DFT results

We ran HSE06 on missing O atom near the interface of amorphous SiO2 with amorphous InGaZnO4 (4.1 Å from interface 1 in a-SiO2, coordinated by 2 Si) (remark: one site in one model; one charge is only metastable; not converged with the cell's size; this method missed its lab check) and found that its ε(+2/+1) − E_VBM, a-InGaZnO4 is 3.34 eV, its separation between the amorphous InGaZnO4 conduction-band edge and the +2/+1 trap level, E_C − E_t is -0.71 eV, its ε(+2/+1) − E_VBM, a-SiO2 is 3.99 eV, its separation between the amorphous SiO2 conduction-band edge and the +2/+1 trap level, E_C − E_t is 3.48 eV, its ε(+2/0) − E_VBM, a-InGaZnO4 is 3.02 eV and its separation between the amorphous InGaZnO4 conduction-band edge and the +2/0 trap level, E_C − E_t is -0.39 eV.